Calculated properties

V3Mn3Pb2 (Pm, No. 6) | r2SCAN (remark: doubtful) | magnetic moment: 0.8 μB per atom
PbZnSeTe (R3m, No. 160) | revPBE (remark: doubtful: it relaxed to a cell whose proportions differ from the given one's by over 8%) | volume per atom: 34 Å³/atom
CsRb2NiF5 (P4/mbm, No. 127) | PBE+U | largest local magnetic moment (spin contribution): 1.780 μ_B
Mo4HgPb (C2/m, No. 12) | PBE (remark: doubtful: it includes the strain energy of another functional's geometry) | enthalpy of formation: 0.5 eV per atom